First-principles data

Formula & Case & Functional & Remark & Mole fraction in the saturated vapor at a total pressure of 1 Torr \\
\hline
gaseous GaC12H26NO3 in the saturated vapor over solid Ga2(C11H23NO3)2(Me)2 (C11H23NO3 has SMILES COCCN(CC(C)(C)[O-])CC(C)(C)[O-]) & molecular crystal, space group P-1, 1 formula unit per primitive cell, hypothetical packing copied from the Al analogue & r2SCAN+rVV10//rev-vdW-DF2 & the same calculation in rev-vdW-DF2 missed its lab check on differences between like compounds; melting and decomposition are ignored & 0.51 \\